Calculated properties

compound  space group  theory  remark  E_f [eV per atom]  measured
SnCoCu₂S₄  I4̄2m  DFT-PBE  -  -0.32  -
InBNP  R3m  PET-MAD-S 1.6 (machine-learned potential)  -  -0.28  -
InTe  P6̄m2  PBE+D3(BJ)  -  -0.27  InTe (I4/mcm): formation enthalpy -17.2 kcal/mol (298 K)
TlTaSe4  P-6m2  r2SCAN+rVV10  doubtful: it includes the strain energy of another functional's geometry  -0.29  -
TiTa₅C₃Si₃  Cm  DFT-PBEsol  -  -0.46  -
ordered Ge₀.₅Si₀.₅O₂  P312  DFT-PBEsol  -  -2.26  -
Al2Ga2SiO8  C2/m  MACE-MPA-0 (machine-learned potential)  -  -2.63  -
ordered Sc₀.₅Al₀.₅BN₂  P3m1  rev-vdW-DF2  -  -0.70  -
HfGeO₄  Pmn2₁  AM05  doubtful: it includes the strain energy of another functional's geometry  -2.51  -
AlZrN₂  P3̄m1  DFT-PBE  -  -1.14  -
ordered WS₁.₅Te₀.₅  Imm2  PET-OMat-S+D3(BJ) (machine-learned potential)  -  -0.72  -
AlIn₆N₇  C2/m  DFT-PBE  -  0.19  -
SnHfCu₄O₈  P2/m  SevenNet-l3i5 (machine-learned potential)  -  -1.27  -
Ti₂HfBa₃O₉  Amm2  TPSS  -  -3.29  -
VTi₂HfSe₈  P2  DFT-PBE  -  -0.85  -
W2Mo2S5Se3  P3m1  SevenNet-l3i5 (machine-learned potential)  doubtful: it includes the strain energy of another functional's geometry  -0.73  -
CdIn₄As₄S  R3m  PET-OMat-S+D3(BJ) (machine-learned potential)  -  -0.26  -
Cu₄Ag₂PtNi  P4/mmm  vdW-DF  doubtful: it includes the strain energy of another functional's geometry  0.13  -
hexagonal Ni2In  P63/mmc  MACE-MPA-0 (machine-learned potential)  -  -0.03  -
CdCo₃N  Pm3̄m  PET-OMat-S (machine-learned potential)  -  0.00  -
Al₂LuLaO₆  Imm2  DFT-PBE  -  -3.30  -
TaZrC₂  Pmm2  PET-OMAD-S (machine-learned potential)  -  -0.21  -
CaSc2Sn2  P4mm  DFT-r2SCAN  doubtful: it includes the strain energy of another functional's geometry  -0.37  -
HfSrO₂  R3m  DFT-PBEsol  -  -2.52  -
Ag₂KPS₄  I4̄2m  DFT-PBEsol  -  -0.50  -
AlGa₂As₂Sb  Cm  PBE+D3  doubtful: it includes the strain energy of another functional's geometry  -0.30  -
GeBi₂Te₄  I4̄m2  DFT-PBEsol  -  -0.05  GeBi2Te4 (R-3m): formation enthalpy -149.8 kJ/mol, or -0.2218 eV/atom (298 K, EMF)
AuYK₂Cl₆  Fm3̄m  PW91  -  -1.71  -
AlGa₅N₆  Cm  DFT-PBE  doubtful: it includes the strain energy of another functional's geometry  -0.60  -
MgCO3  Pnma  PBEsol+D3  doubtful: it includes the strain energy of another functional's geometry  -2.12  MgCO3 (R-3c): formation enthalpy -1096 kJ/mol (298 K)
InSc₄YN₆  Cm  DFT-PBEsol  -  -1.64  -
NbHfSe₄  C2/m  PET-OMat-S (machine-learned potential)  doubtful: it includes the strain energy of another functional's geometry  -1.02  -